formula; space group; case; method; remark; energy relative to the Amm2 order [meV/atom]
Y2FeCoGe4; P1; -; SevenNet-0 (machine-learned potential); doubtful: the cells may differ in a second way, such as a distortion that only some of them made, so their differences needn't come from the stated change; 1.729
ordered Ta1.5Nb0.5Ru; C2/m; -; HSE06; doubtful: it includes the strain energy of another functional's geometry; 2.465
Rb2K2Zn2SiGe; Cm; Cm configuration, 50% heteroatomic pairs; HSE06; doubtful: it includes the strain energy of another functional's geometry; 0.350
RbScGaF7; Imma; -; HSE06; doubtful: it includes the strain energy of another functional's geometry; -9.492